We ran PET-OMat-S (machine-learned potential) on CdHgScNa (space group No. 99) (remark: without LO-TO splitting) and found that its highest zone-center phonon is 156 cm⁻¹. When CoCuSr4N4 (space group No. 12) is calculated with MACE-MPA-0 (machine-learned potential) (remark: without LO-TO splitting), the highest zone-center phonon is 720 cm⁻¹. When TaAsP (space group No. 12) is calculated with PBEsol (remark: without LO-TO splitting), the highest zone-center phonon is 379 cm⁻¹. When GaScO3 (space group No. 12) is calculated with MACE-MPA-0 (machine-learned potential) (remark: without LO-TO splitting), the highest zone-center phonon is 686 cm⁻¹. We ran PET-MAD-S 1.6 (machine-learned potential) on CdPbSSe (space group No. 160) (remark: without LO-TO splitting) and found that its highest zone-center phonon is 292 cm⁻¹. We ran PBE on AuCoAs2S2 (space group No. 4) (remark: without LO-TO splitting) and found that its highest zone-center phonon is 303 cm⁻¹. When AlGaLa2O6 (space group No. 148) is calculated with MACE-MPA-0 (machine-learned potential) (remark: without LO-TO splitting), the highest zone-center phonon is 688 cm⁻¹. We ran SevenNet-l3i5 (machine-learned potential) on SnBaO2 (space group No. 14) (remark: without LO-TO splitting) and found that its highest zone-center phonon is 486 cm⁻¹. When Sn3Cu2Au (space group No. 12) is calculated with PET-OMAD-S (machine-learned potential) (remark: without LO-TO splitting), the highest zone-center phonon is 229 cm⁻¹. When AlIn2PAs2 (space group No. 156) is calculated with MACE-MPA-0 (machine-learned potential) (remark: without LO-TO splitting), the highest zone-center phonon is 337 cm⁻¹. When Pt2GeSi (space group No. 11) is calculated with SevenNet-0 (machine-learned potential) (remark: without LO-TO splitting), the highest zone-center phonon is 343 cm⁻¹. We ran PET-MAD-S 1.6+D3(BJ) (machine-learned potential) on SnGeSb4Te8 (space group No. 8) (remark: without LO-TO splitting) and found that its highest zone-center phonon is 182 cm⁻¹. We ran PBE on Cu3In2AlO6 (space group C2/m) (remark: without LO-TO splitting) and found that its highest zone-center phonon is 664 cm⁻¹. When Sn2GeSeTe2 (space group P3m1) is calculated with PET-OMAD-S (machine-learned potential) (remark: without LO-TO splitting), the highest zone-center phonon is 152 cm⁻¹. When WTaTi2N2 (space group No. 99) is calculated with PBEsol (remark: without LO-TO splitting), the highest zone-center phonon is 592 cm⁻¹. We ran PET-OMat-S (machine-learned potential) on YSc2N3 (space group P-3m1) (remark: without LO-TO splitting) and found that its highest zone-center phonon is 606 cm⁻¹. When ZnPtY (space group No. 107) is calculated with MACE-MPA-0 (machine-learned potential) (remark: without LO-TO splitting), the highest zone-center phonon is 200 cm⁻¹. When PdCoFe (space group No. 107) is calculated with EAM (force field) (remark: without LO-TO splitting), the highest zone-center phonon is 259 cm⁻¹. We ran PET-OMat-S (machine-learned potential) on Ti3MoN2 (space group Imm2) (remark: without LO-TO splitting) and found that its highest zone-center phonon is 633 cm⁻¹. We ran PET-MAD-S 1.6 (machine-learned potential) on NbWSi4 (space group C2/m) (remark: without LO-TO splitting) and found that its highest zone-center phonon is 388 cm⁻¹. We ran PET-MAD-S 1.6 (machine-learned potential) on Ti3SeS2 (space group No. 8) (remark: without LO-TO splitting) and found that its highest zone-center phonon is 356 cm⁻¹. When PbSnTe3 (space group R3m) is calculated with PBE (remark: without LO-TO splitting), the highest zone-center phonon is 151 cm⁻¹. We ran Stillinger-Weber (force field) on Hg5SSe4 (space group No. 160) (remark: without LO-TO splitting) and found that its highest zone-center phonon is 335 cm⁻¹. We ran PET-OMAD-S (machine-learned potential) on MoHfN2O2 (space group No. 12) (remark: without LO-TO splitting) and found that its highest zone-center phonon is 929 cm⁻¹.